Computed values

With PBE0-D3(BJ)//ωB97X-D3(BJ), we obtain for the gas-phase DEA reaction IrCl(OH) + e⁻ → Ir(OH)⁻ + Cl (remark: not checked against measurements; a ground state's spin is unsure) a thermochemical threshold energy at 0 K of 2.84 eV.

Calculations on the loss of PF₃ from Mo(CO)₄(PF₃) to give Mo(CO)₄ in the gas phase with r2SCAN-D4//ωB97X-D3(BJ) (remark: not checked against measurements) yield a bond dissociation energy at 0 K of 1.52 eV.